{"formula": "In3Pd2Mg2", "sg": "C2/m, No. 12", "xc": "MS1", "remark": "doubtful: it includes the strain energy of another functional's geometry", "E_form [eV/atom]": -0.5}
{"formula": "Mg3Ag2Ga9", "sg": "C2/m", "xc": "HSE12", "calculated VBM–CBM gap [eV]": 0.0}
{"formula": "PdPtMo", "case": "(110)-oriented film, with a thickness of about 11 Å, orientation given in the ordered crystal's own axes", "xc": "SG4", "work function [eV]": 5.1}
{"formula": "Al4Ga2AsSb5", "sg": "C2, No. 5", "case": "neutral point defect V_Al (next to 4 Sb), vs. pure elements, 36 atoms/cell", "xc": "mBEEF", "remark": "doubtful: it includes the strain energy of another functional's geometry", "ΔEf [eV]": 3.1}
{"formula": "AlPdMg2", "sg": "P6_3/mmc, No. 194", "case": "(0001) face, 4.3-Å-thick slab", "xc": "rev-vdW-DF2", "N(E) within ~0.2 eV of EF [states/eV per atom]": 0.310}
{"formula": "CrTlC2O6", "sg": "R-3, No. 148", "case": "neutral point defect Cr_i, cell size N_atoms = 30", "xc": "AM05", "calculated largest energy gap near the Fermi level [eV]": 0.421, "calculated energy of the lowest unoccupied state relative to the highest occupied state [eV]": 0.421}
{"formula": "BiSc2LaO6", "sg": "Pmm2, No. 25", "case": "point defect Pb_Bi, 1 of 4 replaced", "xc": "DFT-HSE06", "remark": "doubtful: it includes the strain energy of another functional's geometry", "substitution energy E_sub [eV]": 2.1}
{"formula": "MgTi2Pt2", "sg": "P4/mbm", "xc": "DFT-r2SCAN", "N(E) within ~0.4 eV of EF [states/eV per atom]": 0.630}
{"formula": "CrB-type YSi", "sg": "Cmcm", "case": "(001) surface, 22.8 Å film", "xc": "r2SCAN+D3(BJ)-ATM", "surface energy γ [J m-2]": 1.4}
{"formula": "PtS2", "sg": "P63mc", "xc": "rev-vdW-DF2", "onset energy of strong light absorption (abs. coeff. 10/μm) [eV]": 1.387, "reflectance R at λ = 589 nm [%]": 52.11, "n at 589 nm": 4.522, "589 nm extinction coefficient": 2.697, "n at 193 nm": 2.618, "193 nm extinction coefficient": 1.518}
{"formula": "Cu6LaSi2", "sg": "P4/mmm, No. 123", "case": "point defect Sb_Si, 25% Sb doping", "xc": "DFT-PBEsol", "N(E) within ~0.4 eV of EF [states/eV per atom]": 0.365}
{"formula": "InSc3Y2N6", "sg": "Pmm2, No. 25", "case": "neutral point defect V_Y (site 1 of 2), vs. pure elements, 24 atoms/cell", "xc": "vdW-DF", "remark": "doubtful: it includes the strain energy of another functional's geometry", "ΔEf [eV]": 8.6}
{"formula": "CaC2-type BaO2", "case": "(100) face, 3.8-Å-thick slab", "xc": "TASK", "remark": "doubtful: the result may have an error that comes from the set-up or the analysis", "calculated VBM–CBM gap [eV]": 3.8}
{"formula": "Al3Ga2CuY3", "sg": "P-62m, No. 189", "case": "(10-10) face, 12.0-Å-thick slab", "xc": "HSEsol", "calculated VBM–CBM gap [eV]": 0.0}
{"formula": "In3HfSc2", "sg": "P4/mmm, No. 123", "case": "neutral point defect V_Sc, cell size N_atoms = 24", "xc": "DFT-PBEsol", "N(E) within ~0.4 eV of EF [states/eV per atom]": 0.758}
{"formula": "ZnMn2Zr3", "sg": "P4/mmm, No. 123", "case": "(110) face, 9.0-Å-thick slab", "xc": "DFT-PBEsol", "net magnetization [Bohr magnetons per atom]": 0.4}
{"formula": "ScYLa2O6", "sg": "P2_1/c, No. 14", "xc": "DFT-PBEsol", "mean interatomic distance between scandium and its 6 nearest neighbouring atoms [Å]": 2.116, "mean interatomic distance between yttrium and its 6 nearest neighbouring atoms [Å]": 2.235}
{"formula": "Pt3TeSSe4", "sg": "P3m1, No. 156", "case": "neutral point defect Te_Se (site 4 of 4), cell size N_atoms = 36", "xc": "HSE12s", "N(E) within ~0.4 eV of EF [states/eV per atom]": 0.166}
{"formula": "Ga4Zn2Ag5", "sg": "C2/m, No. 12", "case": "(100) face, 9.2-Å-thick slab", "xc": "DFT-HSE06", "calculated VBM–CBM gap [eV]": 0.0}
{"formula": "PdSe6I2", "case": "ultrathin sheet", "xc": "HSE12s", "calculated largest energy gap near the Fermi level [eV]": 2.014, "calculated energy of the lowest unoccupied state relative to the highest occupied state [eV]": 2.014}
{"formula": "Al10NiMo", "sg": "R-3, No. 148", "xc": "SOGGA", "N(E) within ~0.4 eV of EF [states/eV per atom]": 0.502}
{"formula": "Nb6Ti2Zr", "sg": "C2/m, No. 12", "case": "(001) face, 14.0-Å-thick slab", "xc": "DFT-r2SCAN", "surface energy γ [J m-2]": 2.2}
{"formula": "Ca2Ru3O8", "sg": "P1", "case": "N substituting for O (site 7 of 8), 1 in 16", "xc": "DFT-r2SCAN", "net spin magnetisation per cell [Bohr magnetons]": 4.998, "maximum local spin moment [Bohr magnetons]": 1.320}
{"formula": "Al6Cu2NiPt", "sg": "P3m1, No. 156", "case": "neutral point defect V_Cu (next to 8 Al and 3 Pt), cell size N_atoms = 30", "xc": "DFT-HSE06", "N(E) within ~0.4 eV of EF [states/eV per atom]": 0.166}